| Compound | Functional | Remark | Log10 of the doping limit per cm³ |
|---|---|---|---|
| Ge with 15% Si, doped with 10^19.8 cm⁻³ Ga, grown at 575 °C | HSE (25% exact exchange in Si, 33% in Ge) defect energies with mass action | in holes, at the solubility limit | 20.28 |
| Ge, doped with 10^20.2 cm⁻³ Ga, grown at 900 °C | r2SCAN | in holes, at the solubility limit | 20.94 |